According to GGA-PBEsol, Cs$_2$PbZn$_2$Se$_3$S [Cm, no. 8] has a S-wave velocity of the polycrystalline material of 1.702 km s⁻¹ and a Θ$_D$ (elastic) of 183.1 K.